DFT results

A Zn atom (neighbours O at 1.80, 1.82 and 2.12 Å; nearest metal Zn at 2.80 Å; 2.61 Å from the defect) at an O vacancy (charge +1; the missing O was bonded to 2 Ga and 2 Zn; nearest metals Zn at 1.8 Å, Ga at 2.1 Å, Ga at 2.4 Å, Zn at 2.6 Å and Ga at 3.1 Å) in low-density a-InGaZnO<sub>4</sub> (ρ = 5.53 g/cm³) was studied in r2SCAN meta-GGA (remark: a learned potential made the glass; this form is never the stable one in HSE06), where its net s spin on the atom (in its PAW sphere) equals -0.002 electrons, its net p spin on the atom (in its PAW sphere) equals -0.002 electrons and its net d spin on the atom (in its PAW sphere) equals 0.004 electrons.
The reaction Si-H* + butanal → Si-(butanal·H)* on Si(100)-(2×1), with one H on each dimer atom (1.18 nm² cell, gas at 10 Pa) was studied in transition-state theory on r2SCAN+rVV10 (remark: this method missed its lab check on sticking probabilities), where its Arrhenius activation energy of the reaction from the adsorbed state (250 °C) equals 1.08 eV, its log10 of the prefactor of the reaction from the adsorbed state in s⁻¹ (250 °C) equals 11.6, its log10 of the rate constant of the reaction from the adsorbed state in s⁻¹ (250 °C) equals 1.2, its log10 of the reverse rate constant in s⁻¹ (250 °C) equals -10.5 and its log10 of the reaction probability per collision (250 °C) equals -12.8.
the metathesis reaction ZrF<sub>4</sub> + Al(C<sub>2</sub>H<sub>5</sub>)<sub>3</sub> → Zr(C<sub>2</sub>H<sub>5</sub>)F<sub>3</sub> + Al(C<sub>2</sub>H<sub>5</sub>)<sub>2</sub>F in the gas phase was studied in PBE0-D3(BJ)//ωB97X-D3(BJ) (remark: not checked against measurements), where its reaction enthalpy at 298 K equals 15.8 kJ/mol.
Within transition-state theory with Eckart tunneling on PBE0-D3(BJ)//ωB97X-D3(BJ), the gas-phase oxidative addition WCp2 + H2 → WH2Cp2 (remark: the same calculation in ωB97M-V missed its lab check on rates; spin-contaminated; needs a change of spin, so may be far slower; may be far slower at low pressure; strong spin-orbit coupling is left out) is found to have a log10 of the rate constant in cm³ molecule⁻¹ s⁻¹ (100 °C, singlet path, high-pressure limit) of -17.1, a log10 of the rate constant in cm³ molecule⁻¹ s⁻¹ (200 °C, singlet path, high-pressure limit) of -15.9, a log10 of the rate constant in cm³ molecule⁻¹ s⁻¹ (300 °C, singlet path, high-pressure limit) of -15.0 and a log10 of the rate constant in cm³ molecule⁻¹ s⁻¹ (400 °C, singlet path, high-pressure limit) of -14.4.
O-site N in amorphous In-Ga mixed oxide ([In]:[Ga] = 3:1) (at an O site with original In–O bond lengths of 2.06, 2.07 and 2.10 Å, E<sub>F</sub> at the CBM, referenced to ½N<sub>2</sub> and ½O<sub>2</sub>) was studied in HISS (remark: a learned potential made the glass; not checked against measurements, and a related check on crystals missed; a single hole may be bound too weakly; one site in one model), where its formation energy (charge 0) equals 4.67 eV.
Within r2SCAN+rVV10, an N atom (in C9H24NO3Si, which has no bond to the surface; bonded to 3 H and C; donating an H bond to O) of reacted (3-aminopropyl)triethoxysilane (turned into C9H24NO3Si (with H from the slab, with no bond to the surface)) on Ru(0001) fully covered with fcc-site H (0.63 nm⁻² coverage) (remark: other products may be lower) is found to have a shortest bond length N-H of 1.02 Å, a longest bond length N-H of 1.05 Å, a bond length N-C of 1.49 Å, a hydrogen-bond length from H to its acceptor (donated to O) of 1.76 Å and a height above the adsorbate-free surface's top heavy atom of 3.1 Å.
A Zn atom (bonded to 4 O; to 5 O without the defect; 3.51 Å from the defect) at an O vacancy (charge +2; the missing O was bonded to 1 In, 1 Ga and 1 Zn; nearest metals In at 2.3 Å, Zn at 2.5 Å, Ga at 2.7 Å, In at 3.4 Å and In at 3.5 Å) in amorphous In-Ga-Zn-O (In:Ga:Zn = 1:1:4) was studied in r2SCAN meta-GGA (remark: such values missed their lab check; a learned potential made the glass), where its quadrupole coupling C_Q of ⁶⁷Zn equals 9.6 MHz and its field-gradient asymmetry η equals 0.24.
The etch reaction Rh(s) + 2 HCl(g) + 2 CO(g) → RhCl2(CO)2(g) + H2(g) of bulk Rh (Fm-3m) was studied in RPBE//r2SCAN+rVV10 (remark: only r2SCAN+rVV10 has a lab check's verdict), where its overall reaction energy per atom removed equals -0.49 eV.
Within r2SCAN on HSE06 geometries, Ge on N's site in β-Si3N4 (P63/m) (charge -2, spin 1/2, on the N site with 3 Si at a mean 1.74 Å, about Cs symmetry, nucleus: N with 3 Si at 1.71 to 1.74 Å, 4.5 Å from the atom with the most spin, mean of 2 alike) (remark: this charge is never the stable one; in a test radical the isotropic part was over 25% off the all-electron value) is found to have an isotropic ¹⁴N hyperfine coupling a of 6.07 MHz and an axial ¹⁴N hyperfine coupling b (A∥ = a + 2b) of 0.31 MHz.
Within r2SCAN meta-GGA, an In atom (with a share of the trapped electrons; neighbours O at 2.15, 2.21, 2.24 and 2.26 Å; nearest metal Zn at 2.72 Å; 4.64 Å from the defect) at an O vacancy holding one H (charge -1; as H on metal; the missing O was bonded to 1 In, 1 Ga and 2 Zn; nearest metals Zn at 1.9 Å, Ga at 1.9 Å, In at 2.2 Å, Zn at 2.3 Å and Zn at 3.4 Å) in amorphous In-Ga-Zn-O (In:Ga:Zn = 5:1:6) (remark: not checked against measurements; a learned potential made the glass; it may ionize in a larger cell; metals trap two of the electrons, and in HSE06 such forms are almost never as stable as charge +1; without the cell's charged background, about 0.2 eV higher per unit of positive charge; with the core hole its sign may differ) is found to have an initial-state In 1s binding-energy shift (relative to its element's mean in the defect-free film) of 0.23 eV and an initial-state In 1s binding-energy shift (relative to the same atom without the defect) of 0.19 eV.
Within transition-state theory on HSE06-D3(BJ)//r2SCAN+rVV10, (dimethylamino)trimethylsilane adsorbed on Si0.5Ge0.5(100), with OH on each dimer's Si and H on its Ge, on alternate sides of the row (1.22 nm² cell) (remark: not checked against measurements; one random arrangement of the alloy) is found to have a Arrhenius activation energy of molecular desorption (250 °C) of 0.81 eV, a log10 of the rate constant of molecular desorption in s⁻¹ (150 °C) of 8.4, a log10 of the rate constant of molecular desorption in s⁻¹ (250 °C) of 10.2, a log10 of the rate constant of molecular desorption in s⁻¹ (350 °C) of 11.5 and a log10 of the rate constant of molecular desorption in s⁻¹ (450 °C) of 12.4.
the aqueous-phase oxidation of Si(OH)<sub>3</sub>-SiH<sub>3</sub> (a model cluster for silicon) by ClO⁻ at the Si-Si bond (one-step oxidation pathway at c<sub>etchant</sub> = 1 M, model with 3 additional explicit H₂O) was studied in r2SCAN-D4/SMD//B3LYP-D4 (remark: this method missed its lab check), where its Gibbs energy barrier at 25 °C (largest rise from the reactants or any minimum reached first) equals 30.2 kJ/mol and its log10 of the Eyring rate per bond in s⁻¹ (25 °C, 1 mol/L of etchant) equals 7.5.